DFT results

Crystal, Space group, Functional, Cell volume per atom [Å³ per atom]
Pd2Cu7Al3, "Imm2, No. 44", PBEsol, 12.5
Ga2SnBi2, "I4/mmm, No. 139", r2SCAN, 26.2
PdRh3Ni, "Cm, No. 8", PBEsol, 13.1
Bi2Sb4Se4Te5, "Cm, No. 8", PET-OMAD-S+D3(BJ) (machine-learned potential), 28.1